Within DFT-r2SCAN, a dilute P solute in Pt5Ga2Si8 in I4/m is found to have a heat of solution of P of 0.67 eV, a heat of solution of P at saturation of 1.34 eV, a change of volume by one atom of P of 1.2 Å³ and an excess of the heat at saturation over that from the element of 0.67 eV. Within DFT-r2SCAN, an isolated P solute atom in osmium disilicide in C2/m, #12 is found to have a heat of solution of P of 0.24 eV, a heat of solution of P at saturation of 0.74 eV, a change of volume by one atom of P of -0.9 Å³ and an excess of the heat at saturation over that from the element of 0.50 eV. Within DFT-r2SCAN, an isolated P solute atom in tetragonal tungsten disilicide is found to have a heat of solution of P of 0.06 eV, a heat of solution of P at saturation of 0.68 eV, a change of volume by one atom of P of -0.5 Å³ and an excess of the heat at saturation over that from the element of 0.62 eV. Within DFT-r2SCAN, an isolated P solute atom in niobium digermanide in Cmcm, #63 is found to have a heat of solution of P of -0.21 eV, a heat of solution of P at saturation of 1.58 eV, a change of volume by one atom of P of -1.8 Å³ and an excess of the heat at saturation over that from the element of 1.79 eV.